Computed values

| Compound | Space group | System | Method | Result |
|---|---|---|---|---|
| MoRh4 | I4/mmm | - | HSE06 | mean atomic volume 13.8 A^3/atom |
| Al6Co5Ni | Immm | - | PBEsol | total magnetic moment per atom 0.06 μB/atom |
| In4P3As | - | (11-20) film, about 10 Å thick ({110} on the underlying cubic axes), with N for the outermost As | HSEsol | valence band maximum below the vacuum level 5.49 eV |
| AlGa2Ge5Ti4 | C2 | Nb dopant on a Ti site (Nb_Ti) (12-fold site), sublattice concentration 1/16 | SevenNet-l3i5 (machine-learned potential) | energy of substitution 0.34 eV |